With r2SCAN, we obtain for rhombohedral Al₂K₂O₇Sb₂ (space group #166) a scattering efficiency S of the strongest band at Raman shifts above 50 cm⁻¹ of 64.4 10⁻⁹ per cm and steradian, a differential Raman cross-section per unit volume summed over all non-LO lines above 50 cm⁻¹ of 271.0 10⁻⁹ per cm and steradian and a strongest-peak-to-total Raman area ratio A_peak/A_total of 24 %. Calculations on orthorhombic mercury chloride HgCl₂ (space group #62) with r²SCAN+rVV10 yield a scattering efficiency S of the strongest band at Raman shifts above 50 cm⁻¹ of 1185.3 10⁻⁹ per cm and steradian and a differential Raman cross-section per unit volume summed over all non-LO lines above 50 cm⁻¹ of 2297.6 10⁻⁹ per cm and steradian.